Simulation summary

When the aqueous reaction HF + In(OH)2(OGa(OH)2(H2O))(H2O) → GaF(OH)2(H2O) + In(OH)3(H2O) (undissociated molecules at 1 mol/L in pure water, no explicit solvent) is calculated with DLPNO-CCSD(T)/CBS//B3LYP-D4 plus ωB97M-V/SMD solvation (remark: checked against only a few measurements; the continuum hydrates HF too weakly), the ΔG_rxn at 25 °C is -7.7 kJ mol⁻¹.
We ran PBE0-D3(BJ)/SMD//B3LYP-D4 on the aqueous reaction H2O + In(OH)2(OIn(OH)2(H2O))(H2O) → In(OH)3(H2O) + In(OH)3(H2O) (non-ionized species at 1 mol·L⁻¹ in pure water, solvent not modeled explicitly) (remark: checked against only a few measurements) and found that its ΔG_rxn at 25 °C is 34.8 kJ mol⁻¹.
We ran ωB97M-V/C-PCM//B3LYP-D4 on the aqueous reaction H2O2 + H12Si6 (SMILES [SiH2]1[SiH2][SiH2][SiH2][SiH2][SiH2]1) → H2O + H12OSi6 (SMILES O1[SiH2][SiH2][SiH2][SiH2][SiH2][SiH2]1) (non-ionized species at 1 mol·L⁻¹ in pure water, solvent not modeled explicitly) (remark: checked against only a few measurements) and found that its ΔG_rxn at 25 °C is -479.1 kJ mol⁻¹.
When the aqueous reaction Si(OH)(NH2)2(N(SiH3)2) + H3PO4 → Si(OH)(NH2)2(OP(O)(OH)2) + SiH3(NHSiH3) (non-ionized species at 1 mol·L⁻¹ in pure water, solvent not modeled explicitly) is calculated with PBE0-D3(BJ)/SMD//B3LYP-D4 (remark: checked against only a few measurements), the ΔG_rxn at 25 °C is -64.5 kJ mol⁻¹.
We ran DLPNO-CCSD(T)/CBS//B3LYP-D4 plus ωB97M-V/SMD solvation on H2O + GeCl2(OH)(OGeH3) → GeH3(OH) + GeCl2(OH)2 (in water) (non-ionized species at 1 mol·L⁻¹ in pure water, solvent not modeled explicitly) (remark: checked against only a few measurements) and found that its ΔG_rxn at 25 °C is 1.7 kJ mol⁻¹.
We ran r2SCAN-D4/SMD//B3LYP-D4 on HF + GeH(GeH3)2(SiH3) → GeHF(GeH3)2 + SiH4 (in water) (non-ionized species at 1 mol·L⁻¹ in pure water, solvent not modeled explicitly) (remark: checked against only a few measurements; the continuum hydrates HF too weakly) and found that its ΔG_rxn at 25 °C is -28.6 kJ mol⁻¹.
We ran LC-ωPBE-D3(BJ)/SMD//B3LYP-D4 on the reaction Si(OH)3(N(CH3)2) + H2O → CH3(NHCH3) + Si(OH)4 in aqueous solution (non-ionized species at 1 mol·L⁻¹ in pure water, solvent not modeled explicitly) (remark: checked against only a few measurements) and found that its ΔG_rxn at 25 °C is -58.7 kJ mol⁻¹.
When CH3C(O)OOH + Si(OH)(AsH2)(SiH3)2 → CH3COOH + Si(OH)(AsH2)(SiH3)(OSiH3) (in water) (non-ionized species at 1 mol·L⁻¹ in pure water, solvent not modeled explicitly) is calculated with LC-ωPBE-D3(BJ)/SMD//B3LYP-D4 (remark: checked against only a few measurements), the ΔG_rxn at 25 °C is -516.0 kJ mol⁻¹.
When HF + SiCl(OSiH3)3 → HCl + SiF(OSiH3)3 (in water) (non-ionized species at 1 mol·L⁻¹ in pure water, solvent not modeled explicitly) is calculated with DLPNO-CCSD(T)/CBS//B3LYP-D4 plus ωB97M-V/SMD solvation (remark: checked against only a few measurements; the continuum hydrates HF too weakly), the ΔG_rxn at 25 °C is -42.4 kJ mol⁻¹.
When CH3C(O)OOH + GeH2(GeH3)2 → CH3COOH + GeH(OH)(GeH3)2 (in water) (non-ionized species at 1 mol·L⁻¹ in pure water, solvent not modeled explicitly) is calculated with ωB97M-V/SMD//B3LYP-D4 (remark: checked against only a few measurements), the ΔG_rxn at 25 °C is -354.5 kJ mol⁻¹ and the reaction electronic energy is -361.9 kJ mol⁻¹.
We ran LC-ωPBE-D3(BJ)/SMD//B3LYP-D4 on the transformation of Sb(OH)2(OSb(OH)2) into Sb(OH)2(OOH) and Sb(OH)3 by reaction with H2O2 under aqueous conditions (non-ionized species at 1 mol·L⁻¹ in pure water, solvent not modeled explicitly) (remark: checked against only a few measurements) and found that its ΔG_rxn at 25 °C is 10.0 kJ mol⁻¹.
We ran ωB97M-V/C-PCM//B3LYP-D4 on the reaction between H3PO4 and Ge(OH)3(SGeH3) in aqueous solution giving P(O)(OH)2(OGe(OH)3) and SH(GeH3) (non-ionized species at 1 mol·L⁻¹ in pure water, solvent not modeled explicitly) (remark: checked against only a few measurements) and found that its ΔG_rxn at 25 °C is 5.9 kJ mol⁻¹.